Computed values

Crystal & Space group & Case & Functional & Result & measured \\
\hline
In₂CdSe₂Te₂ & C2 & -3% uniaxial strain along [100] & LDA & volume 30.0 Å³/atom & - \\
Zr₃S₄ & Cmmm & -1.5% biaxial strain in the (100) plane & PBE & density of states within about 0.2 eV of the Fermi level 0.486 states/eV per atom; mean in-plane stress, positive in tension -2.519 GPa & - \\
NiMo3 & P2/m & - & PBEsol & calculated band gap 0.00 eV & - \\
alpha-CsSnI3 & Pm-3m & -1.6% uniaxial strain along [001] & HSE06 & calculated smallest direct gap 0.703 eV & - \\
4H diamond (C) & - & - & TPSS & calculated band gap 4.55 eV & C (diamond, Fd-3m): band gap = 5.47 eV (undoped) \\
ZrTaNb5N7 & Cm & - & SCAN & density of states within about 0.4 eV of the Fermi level 0.339 states/eV per atom & - \\
ReWCr₂Zr₂ & C2/m & - & PBEsol & lowest optical phonon at the zone centre (negative if imaginary) 131.9 cm⁻¹ & - \\
spinel In₂CdO₄ & - & - & PBE & lowest optical phonon at the zone centre (negative if imaginary) 83.04 cm⁻¹; birefringence (extraordinary less ordinary index) 0.000 & - \\
Al2InGaS6 & R3 & - & PBE & formation energy -0.74 eV/atom & - \\
corundum-type Mg4Ta2O9 & P-3c1 & -1.2% biaxial strain in the (11-20) plane & PBEsol & energy relative to the unstrained cell 3.100 meV/atom; mean in-plane stress, positive in tension -3.626 GPa & - \\
CoBr₂ & - & nanosheet & PBE & ionization potential 5.80 eV & - \\
MgCaAsI & Pmm2 & +1.5% biaxial strain in the (001) plane & LDA (VWN) & calculated band gap 0.96 eV & - \\